First-principles data

Compound, Space group, System, Functional, Remark, Result
Sc2Se2Te, Immm, "Sb substituting for Te, 1 in 9", PBEsol, -, substitution energy 1.7 eV
monoclinic H2CuSe2O6, "P21/c, no. 14", "Ag atom occupying a Cu lattice site, sublattice concentration 1/4", PBEsol, not the ground state, largest spin moment on one atom 0.615 μB